{"formula": "Bi₃P₄", "case": "two-dimensional crystal", "xc": "DFT-PBE", "E_vac − E_F [eV]": 5.5}
{"formula": "GeSb₂Se₄", "case": "two-dimensional crystal, isotropic in-plane strain of +1%", "xc": "rev-vdW-DF2", "remark": "doubtful", "E_vac − E_F [eV]": 5.9}
{"formula": "Sn₂Pt₂S₄Te₃Se", "case": "two-dimensional crystal, uniaxial strain of +3% parallel to the shortest primitive vector", "xc": "DFT-PBEsol", "remark": "doubtful", "E_vac − E_F [eV]": 4.8}
{"formula": "W₃Se₄", "case": "two-dimensional crystal", "xc": "DFT-PBEsol", "E_vac − E_F [eV]": 4.5}